Computed values

crystal; symmetry; case; theory; result
Bi₃Mg₃Ca; R3̄; -; r2SCAN+rVV10; resistivity times mean free path along worst axis 38.0 ×10⁻¹⁶ Ω m²
Cu₂AgK₃Br₈; P3̄m1; -; r2SCAN+U+rVV10; "mean Bader charge (K) 0.88 e; mean Bader charge (Ag) 0.63 e; mean Bader charge (Cu) 0.64 e; mean Bader charge (Br) -0.57 e"
NpY₂K₂O₆; C2/m; -; DFT-r2SCAN; "electron density of states mass 10 m_e; effective density of conduction states at 300 K 8e+20 per cm³; distance to the next conduction band of its spin 0.04 eV; hole mass 25 m_e; hole density of states mass 15 m_e; effective density of valence states at 300 K 1.4e+21 per cm³"
VTl₂LiCl₅; Cmc2₁; -; r2SCAN+U+rVV10; net moment 0.33 μB per atom
Sn₂Pd₄LaCa; P6̄m2; -; DFT-r2SCAN; "elastic constant (C11) 153 GPa; elastic constant (C12) 75.0 GPa; elastic constant (C13) 46.4 GPa; elastic constant (C33) 84.9 GPa; elastic constant (C44) 29.0 GPa"
CuFe2Se4; Fd-3m; -; DFT-r2SCAN; "mean Bader charge (Cu) 0.47 e; mean Bader charge (Fe) 1.00 e; mean Bader charge (Se) -0.62 e"
SnGa₂Y₂; Cmmm; -; DFT-r2SCAN; "reflectance (450 nm) 49 %; reflectance (550 nm) 49 %; reflectance (633 nm) 52 %; reflectance (650 nm) 52 %"
Na4CaU3N8; R-3m; -; DFT-r2SCAN; hole mass (in the ab plane) 1.1 m_e
Sc4SbN2S; P-6m2; -; DFT-r2SCAN; "nearest neighbours (Sc–N) 2.26 Å; nearest neighbours (Sc–S) 2.61 Å; nearest neighbours (Sc–Sb) 3.02 Å"
WLaN₃; R3m; -; DFT-r2SCAN; "hole mass (in the ab plane) 0.64 m_e; hole mass (along c) 1.5 m_e"
Pt₂PdTa; Pmmn; -; DFT-r2SCAN; "nearest neighbours (Ta–Pt) 2.76 Å; nearest neighbours (Pd–Pt) 2.77 Å"
In₄SbTe₃; I4/mmm; Sb-121 Moessbauer spectrometry; r2SCAN+rVV10; isomer shift against InSb (Sb) -0.73 mm/s
PaMnSbO₆; P3̄1c; -; r2SCAN+U; hole mass (in the ab plane) 3.2 m_e
Ca4RhGa; C2/c; -; DFT-r2SCAN; "width of hyperbolic range 0.00 eV; mean interband ε2 from 800 to 2500 nm 39"
Cu₂K₃HP₄O₁₄; P1̄; -; r2SCAN+U; energy of formation -2.20 eV per atom
Sr5Au2Zn; I4/mcm; -; DFT-r2SCAN; "plasma frequency 2.26 eV; rms Fermi velocity 3.55 ×10⁵ m/s; resistivity times mean free path 35.9 ×10⁻¹⁶ Ω m²; lowest plasma frequency 2.07 eV; highest plasma frequency 2.34 eV; resistivity times mean free path along best axis 33.3 ×10⁻¹⁶ Ω m²"
C₅H₆OS₂; P2₁/c; -; r2SCAN+rVV10; "nearest neighbours (C–H) 1.09 Å; nearest neighbours (C–O) 1.21 Å; nearest neighbours (C–C) 1.35 Å; nearest neighbours (C–S) 1.74 Å"
GaAu₂Cu₆; C2/m; -; DFT-r2SCAN; "permittivity at 633 nm (ε1) -14; permittivity at 633 nm (ε2) 13"
SrAgAsO4; Cmcm; -; DFT-r2SCAN; volume 15.2 Å³ per atom
RhNaBr₄; C2/m; -; r2SCAN+rVV10; "electron mass within layers 1.1 m_e; electron density of states mass 4.2 m_e; effective density of conduction states at 300 K 2.1e+20 per cm³; distance to the next conduction band 0.47 eV; hole mass 1.4 m_e; hole mass within layers 1.1 m_e"
CaBa₈B₆N₁₂; Pm3̄m; -; DFT-r2SCAN; "mean Bader charge (Ba) 1.50 e; mean Bader charge (Ca) 1.58 e; mean Bader charge (B) 2.07 e; mean Bader charge (N) -2.17 e"
Cs₂OHAt; P2₁/m; -; r2SCAN + spin-orbit coupling; "valence spin splitting 0.00 meV; valence spin splitting coefficient α 0.00 eV Å; conduction spin splitting 0.00 meV; conduction spin splitting coefficient α 0.00 eV Å"
CsAu3Si; C2/m; -; DFT-r2SCAN; "mean Bader charge (Cs) 0.79 e; mean Bader charge (Au) -0.56 e; mean Bader charge (Si) 0.90 e"
RhNbTa₂; Ama2; -; DFT-r2SCAN; "states at Fermi level with spin-orbit coupling 0.43 per eV per atom; cohesive energy with spin-orbit coupling 7.01 eV/atom"